Simulation summary

| Compound | Symmetry | Functional | Remark | Result |
|---|---|---|---|---|
| Nd4 Ni3 O10 | P21/c | r2SCAN+U | 4f levels left out | net moment without 4f moments 4 μB per formula unit; magnetisation without 4f moments 0.23 T; spin polarisation at Fermi level percent without 4f moments 100 |
| Hf5 Ir1 Mn4 | P4/mmm | r²SCAN | - | mean Bader charge (Hf) 1.18 e; mean Bader charge (Mn) -1.03 e; mean Bader charge (Ir) -1.81 e |
| Cl5 N1 Si2 | P21/c | r2SCAN+rVV10 | - | energy of formation -1.44 eV per atom |
| Ga2 La5 Te1 | I4/mcm | r²SCAN | - | electrons per atom (filled shells, La 5d) 2.2; band centre from the Fermi level (filled shells, La 5d) -1.58 eV; electrons per atom (filled shells, La 4f) 0.1; band centre from the Fermi level (filled shells, La 4f) -1.04 eV; electrons per atom (filled shells, Ga 4s) 1.2; band centre from the Fermi level (filled shells, Ga 4s) -5.83 eV |
| F1 Rb1 S1 Tl2 | P21/m | r2SCAN+rVV10 | - | calculated least direct gap 2.14 eV; calculated band gap with spin-orbit coupling 1.50 eV |
| K1 N2 P1 | I-42d | r²SCAN | - | distance to the next valence band 0.00 eV |
| Cd2 Rb5 Tl11 | Amm2 | r²SCAN | - | elastic constant (C11) 34.7 GPa; elastic constant (C12) 6.2 GPa; elastic constant (C13) 8.7 GPa; elastic constant (C22) 26.3 GPa; elastic constant (C23) 9.0 GPa; elastic constant (C33) 21.0 GPa |
| Cu1 Li2 S4 Sb1 | I-42m | r2SCAN shifted to the HSE06 gap | - | refractive index at long wavelengths 2.51; electronic permittivity 6.31; refractive index at 589 nm 3.27; birefringence at long wavelengths 0.244; birefringence at 589 nm 0.774; onset of direct absorption at 1 per μm 2.03 eV |
| C16H15NO3S | P-1 | r2SCAN+rVV10 | - | energy of formation -0.15 eV per atom |
| Au3 Mn1 | I4/mmm | r²SCAN | - | volume 17.0 Å³ per atom |
| CuHPO4 | R-3 | r²SCAN | - | bulk over shear modulus 1.48; longitudinal sound speed 5.13 km/s; transverse sound speed 3.06 km/s; mean sound speed 3.38 km/s; Debye temperature 443 K; minimum lattice thermal conductivity 1.2 W/(m K) |
| Hg1 Rb2 Te2 | Ibam | r2SCAN+rVV10 | - | nearest neighbours (Hg–Te) 2.89 Å; nearest neighbours (Rb–Hg) 3.63 Å |